Simulation summary

- MgInAlO4 (P4122): r2SCAN peak center of the strongest Raman line 750 cm-1, area % of the strongest Raman peak 56, scattering efficiency of the strongest Raman line 170 ×10⁻⁹ per cm per sr, Raman efficiency summed over all modes 300 ×10⁻⁹ per cm per sr, ⟨ε∞⟩ 3.52
- BiMgCa2Sb (Cmc21, no. 36): r2SCAN+rVV10 and r2SCAN peak center of the strongest Raman line 60 cm-1, area % of the strongest Raman peak 37, scattering efficiency of the strongest Raman line 4000 ×10⁻⁹ per cm per sr, Raman efficiency summed over all modes 11000 ×10⁻⁹ per cm per sr, ⟨ε∞⟩ 10.32
- Ba2DySbO6 (Fm-3m): r2SCAN peak center of the strongest Raman line 764 cm-1, area % of the strongest Raman peak 55, scattering efficiency of the strongest Raman line 92 ×10⁻⁹ per cm per sr, Raman efficiency summed over all modes 170 ×10⁻⁹ per cm per sr, ⟨ε∞⟩ 3.97
- AsTeS2 (P1, no. 1): r2SCAN+rVV10 and r2SCAN peak center of the strongest Raman line 153 cm-1, area % of the strongest Raman peak 61, scattering efficiency of the strongest Raman line 240000 ×10⁻⁹ per cm per sr, Raman efficiency summed over all modes 390000 ×10⁻⁹ per cm per sr, ⟨ε∞⟩ 7.81